| compound | space group | system | theory | result |
|---|---|---|---|---|
| fergusonite YNbO$_{4}$ | No. 15 | tantalum at the niobium position (Ta$_\text{Nb}$), site fraction 1/4 | r²SCAN | unit-cell edge length a 7.050 Å; unit-cell edge length b 10.98 Å; c lattice constant 5.082 Å; mean dopant-site bond length (CN = 4) 1.900 Å; relative change in volume per atom -0.072 % |
| HfTa2O6 | P-3m1 | - | GGA-PBE | unit-cell edge length a 3.621 Å; c lattice constant 8.338 Å; D$_{calc}$ 11.16 g/cm^3; nearest-neighbor distance averaged over all atoms 2.148 Å; smallest interatomic separation 2.135 Å |